In-Ga-O in the amorphous phase (In:Ga at. ratio 3:1), In atom (bonded to 5 O; 3.08 Å from the defect) at interstitial H (charge -1; as a hydroxyl; nearest metals In at 2.5 Å, Ga at 2.7 Å, In at 2.8 Å, In at 2.8 Å and In at 3.1 Å) | r2SCAN (remark: not checked against measurements; a learned potential made the glass; metals trap two of the electrons, and in HSE06 such forms are almost never as stable as charge +1; without the cell's charged background, about 0.2 eV higher per unit of positive charge; with the core hole its sign may differ) | In 1s binding energy shift in the initial-state approximation, relative to the In mean in the pristine film: 0.19 eV | ΔE_B(In 1s, initial state) with respect to the same site in the defect-free cell: 0.01 eV